{"compound": "Mo2PtPd6", "space_group": "C2/m", "method": "PET-OMat-S (machine-learned potential)", "bulk modulus [GPa]": 195}